First-principles data

HfPd2 (No. 139)
functional: DFT (r2SCAN)
mean energy for a set of vacant lattice sites: 1.96 eV

CaMgCu4 (No. 216)
functional: DFT (r2SCAN)
mean energy for a set of vacant lattice sites: 0.99 eV

Y5Ge3 (P63/mcm)
functional: DFT (r2SCAN)
mean energy for a set of vacant lattice sites: 1.71 eV

HfCoSi (Pnma)
functional: DFT (r2SCAN)
mean energy for a set of vacant lattice sites: 2.60 eV

LiYSi (No. 189)
functional: DFT (r2SCAN)
mean energy for a set of vacant lattice sites: 2.18 eV

Ti6Re5Ir (No. 71)
functional: DFT (r2SCAN)
mean energy for a set of vacant lattice sites: 2.33 eV

Zr5Ga6 (Cmmm)
functional: DFT (r2SCAN)
mean energy for a set of vacant lattice sites: 2.11 eV

VCo4Ga3 (No. 139)
functional: DFT (r2SCAN)
mean energy for a set of vacant lattice sites: 0.89 eV

FeZn7 (Fm-3m)
functional: DFT (r2SCAN)
mean energy for a set of vacant lattice sites: -0.09 eV

Mn3FeAl4 (P4/mmm)
functional: DFT (r2SCAN)
mean energy for a set of vacant lattice sites: 1.24 eV

ErNb2Fe9 (No. 166)
functional: DFT (r2SCAN)
mean energy for a set of vacant lattice sites: 2.37 eV

CeCoSi (No. 129)
functional: DFT (r2SCAN)
mean energy for a set of vacant lattice sites: 2.25 eV

Pt4AlGe3 (No. 8)
functional: DFT (r2SCAN)
mean energy for a set of vacant lattice sites: 0.45 eV

Ti3Ga2N (No. 213)
functional: DFT (r2SCAN)
mean energy for a set of vacant lattice sites: 1.94 eV

Ni3RuSi4 (R3)
functional: DFT (r2SCAN)
mean energy for a set of vacant lattice sites: 0.28 eV

Zr7Pt3 (No. 186)
functional: DFT (r2SCAN)
mean energy for a set of vacant lattice sites: 2.32 eV